Simulation summary

At the r2SCAN meta-GGA level, EuK₃F₇ (Cm) shows a 3p orbital population per K atom (occupied states) of 6.0, a potassium 3p band centre (filled states only, valence band top at zero) of -9.39 eV, a 5d orbital population per Eu atom (occupied states) of 1.1, a europium 5d band centre (filled states only, valence band top at zero) of -1.98 eV, a 4f orbital population per Eu atom (occupied states) of 5.9 and a europium 4f band centre (filled states only, valence band top at zero) of -1.55 eV.
At the r2SCAN+rVV10 level, YbTe₂ (P4/nmm) shows a 5d orbital population per Yb atom (occupied states) of 1.9, a 4f orbital population per Yb atom (occupied states) of 13.6, an E_F-referenced center of mass of the occupied Yb 4f partial DOS of -0.77 eV, a 5s orbital population per Te atom (occupied states) of 1.7, an E_F-referenced center of mass of the occupied Te 5s partial DOS of -11.02 eV and a 5p orbital population per Te atom (occupied states) of 4.3.
According to r2SCAN meta-GGA, Au₃Ag₄Ge (Immm) has a 4p orbital population per Ge atom (occupied states) of 3.0 and an E_F-referenced center of mass of the occupied Ge 4p partial DOS of -3.58 eV.
According to r2SCAN meta-GGA, Ag4Au3Ga (Immm) has a 4p orbital population per Ga atom (occupied states) of 2.5 and an E_F-referenced center of mass of the occupied Ga 4p partial DOS of -3.72 eV.
According to r2SCAN meta-GGA, SnYCa₂O (P4/mmm) has a 2p orbital population per O atom (occupied states) of 5.2 and an E_F-referenced center of mass of the occupied O 2p partial DOS of -6.18 eV.
According to r2SCAN+U, RaMnPO₄F₂ (P2₁/c) has a 3d orbital population per Mn atom (occupied states) of 4.8, a manganese 3d band centre (filled states only, valence band top at zero) of -3.54 eV, a 3p orbital population per P atom (occupied states) of 1.0, a phosphorus 3p band centre (filled states only, valence band top at zero) of -5.42 eV, a 2p orbital population per O atom (occupied states) of 5.1 and an oxygen 2p band centre (filled states only, valence band top at zero) of -3.18 eV.
According to r2SCAN meta-GGA, KMo2P3O14 (P21) has a 3p orbital population per K atom (occupied states) of 6.0, a potassium 3p band centre (filled states only, valence band top at zero) of -10.82 eV, a 4d orbital population per Mo atom (occupied states) of 3.4, a molybdenum 4d band centre (filled states only, valence band top at zero) of -3.79 eV, a 3p orbital population per P atom (occupied states) of 1.1 and a phosphorus 3p band centre (filled states only, valence band top at zero) of -5.63 eV.
According to r2SCAN+U, Cu₃MnSe₄O₁₂ (P1̄) has a 3d orbital population per Cu atom (occupied states) of 9.2, a copper 3d band centre (filled states only, valence band top at zero) of -4.45 eV, a 3d orbital population per Mn atom (occupied states) of 5.1, a manganese 3d band centre (filled states only, valence band top at zero) of -2.80 eV, a 4p orbital population per Se atom (occupied states) of 2.0 and a selenium 4p band centre (filled states only, valence band top at zero) of -5.97 eV.
According to r2SCAN+rVV10, SnCs₂P₂ (Ibam) has a 5p orbital population per Cs atom (occupied states) of 5.9, a cesium 5p band centre (filled states only, valence band top at zero) of -9.22 eV, a 5s orbital population per Sn atom (occupied states) of 1.2, a tin 5s band centre (filled states only, valence band top at zero) of -7.78 eV, a 5p orbital population per Sn atom (occupied states) of 2.3 and a 3p orbital population per P atom (occupied states) of 4.2.
At the r2SCAN meta-GGA level, ZnPt₅Mg₂B₂ (P4/mbm) shows a 5d orbital population per Pt atom (occupied states) of 9.0, an E_F-referenced center of mass of the occupied Pt 5d partial DOS of -4.42 eV, a 3d orbital population per Zn atom (occupied states) of 9.9, an E_F-referenced center of mass of the occupied Zn 3d partial DOS of -7.81 eV, a 2p orbital population per B atom (occupied states) of 2.7 and an E_F-referenced center of mass of the occupied B 2p partial DOS of -5.70 eV.
According to r2SCAN meta-GGA, Y4ScRu5 (P4/mmm) has a 4d orbital population per Y atom (occupied states) of 2.1, an E_F-referenced center of mass of the occupied Y 4d partial DOS of -1.82 eV, a 3d orbital population per Sc atom (occupied states) of 1.7, an E_F-referenced center of mass of the occupied Sc 3d partial DOS of -1.66 eV, a 4d orbital population per Ru atom (occupied states) of 7.5 and an E_F-referenced center of mass of the occupied Ru 4d partial DOS of -1.44 eV.
According to r2SCAN+rVV10, Bi₃Au₄Sb (Pm3̄m) has a 5d orbital population per Au atom (occupied states) of 9.6, an E_F-referenced center of mass of the occupied Au 5d partial DOS of -4.76 eV, a 6s orbital population per Bi atom (occupied states) of 1.9, an E_F-referenced center of mass of the occupied Bi 6s partial DOS of -11.08 eV, a 6p orbital population per Bi atom (occupied states) of 3.2 and an E_F-referenced center of mass of the occupied Bi 6p partial DOS of -3.39 eV.
According to r2SCAN meta-GGA, La2Rh3IrSb4 (P-4m2) has a 5d orbital population per Ir atom (occupied states) of 8.2, an E_F-referenced center of mass of the occupied Ir 5d partial DOS of -2.80 eV, a 5s orbital population per Sb atom (occupied states) of 1.5, an E_F-referenced center of mass of the occupied Sb 5s partial DOS of -10.27 eV, a 5p orbital population per Sb atom (occupied states) of 3.3 and an E_F-referenced center of mass of the occupied Sb 5p partial DOS of -3.97 eV.
At the r2SCAN meta-GGA level, KPrSe₂O₈ (P2₁/c) shows a 3p orbital population per K atom (occupied states) of 6.0, a potassium 3p band centre (filled states only, valence band top at zero) of -10.24 eV, a 5d orbital population per Pr atom (occupied states) of 1.1, a praseodymium 5d band centre (filled states only, valence band top at zero) of -3.02 eV, a 4p orbital population per Se atom (occupied states) of 1.4 and a selenium 4p band centre (filled states only, valence band top at zero) of -5.09 eV.
At the r2SCAN meta-GGA level, MgSrSi (P6₃/mmc) shows a 3p orbital population per Si atom (occupied states) of 4.4 and a silicon 3p band centre (filled states only, valence band top at zero) of -1.74 eV.
At the r2SCAN meta-GGA level, AlScSi (Cmcm) shows a 3d orbital population per Sc atom (occupied states) of 2.0, an E_F-referenced center of mass of the occupied Sc 3d partial DOS of -2.07 eV, a 3p orbital population per Al atom (occupied states) of 2.2, an E_F-referenced center of mass of the occupied Al 3p partial DOS of -4.47 eV, a 3p orbital population per Si atom (occupied states) of 3.1 and an E_F-referenced center of mass of the occupied Si 3p partial DOS of -3.27 eV.
At the r2SCAN meta-GGA level, PtPd₂Ni₄ (Cmmm) shows a 3d orbital population per Ni atom (occupied states) of 8.8, an E_F-referenced center of mass of the occupied Ni 3d partial DOS of -2.11 eV, a 4d orbital population per Pd atom (occupied states) of 9.3, an E_F-referenced center of mass of the occupied Pd 4d partial DOS of -2.83 eV, a 5d orbital population per Pt atom (occupied states) of 9.0 and an E_F-referenced center of mass of the occupied Pt 5d partial DOS of -3.67 eV.
At the r2SCAN meta-GGA level, AgPdTe2 (Pmma) shows a 5p orbital population per Te atom (occupied states) of 4.3 and an E_F-referenced center of mass of the occupied Te 5p partial DOS of -3.44 eV.
At the r2SCAN meta-GGA level, manganese (Mn) (Cmcm) shows a 3d orbital population per Mn atom (occupied states) of 5.6 and an E_F-referenced center of mass of the occupied Mn 3d partial DOS of -3.43 eV.
At the r2SCAN meta-GGA level, AgLaOSe (P4/nmm) shows a 4d orbital population per Ag atom (occupied states) of 9.8, a silver 4d band centre (filled states only, valence band top at zero) of -3.75 eV, a 5d orbital population per La atom (occupied states) of 1.2, a lanthanum 5d band centre (filled states only, valence band top at zero) of -3.31 eV, a 4f orbital population per La atom (occupied states) of 0.2 and a lanthanum 4f band centre (filled states only, valence band top at zero) of -2.44 eV.
According to r2SCAN meta-GGA, Al₅Sc₄La (P4/mmm) has a 5d orbital population per La atom (occupied states) of 2.4, an E_F-referenced center of mass of the occupied La 5d partial DOS of -1.93 eV, a 4f orbital population per La atom (occupied states) of 0.2, an E_F-referenced center of mass of the occupied La 4f partial DOS of -0.99 eV, a 3d orbital population per Sc atom (occupied states) of 2.0 and an E_F-referenced center of mass of the occupied Sc 3d partial DOS of -1.84 eV.
According to r2SCAN meta-GGA, HoNiBi (F-43m) has a 6p orbital population per Bi atom (occupied states) of 3.7 and a bismuth 6p band centre (filled states only, valence band top at zero) of -3.32 eV.
According to r2SCAN meta-GGA, CoMnAs₂ (Pnnm) has a 3d orbital population per Mn atom (occupied states) of 5.6, an E_F-referenced center of mass of the occupied Mn 3d partial DOS of -3.33 eV, a 3d orbital population per Co atom (occupied states) of 7.9, an E_F-referenced center of mass of the occupied Co 3d partial DOS of -2.03 eV, a 4s orbital population per As atom (occupied states) of 1.7 and an E_F-referenced center of mass of the occupied As 4s partial DOS of -11.55 eV.
At the r2SCAN meta-GGA level, Fe₃Mg₂Ge₄ (Fmmm) shows a 3d orbital population per Fe atom (occupied states) of 6.9, an E_F-referenced center of mass of the occupied Fe 3d partial DOS of -2.72 eV, a 4s orbital population per Ge atom (occupied states) of 1.6, an E_F-referenced center of mass of the occupied Ge 4s partial DOS of -8.85 eV, a 4p orbital population per Ge atom (occupied states) of 3.1 and an E_F-referenced center of mass of the occupied Ge 4p partial DOS of -3.90 eV.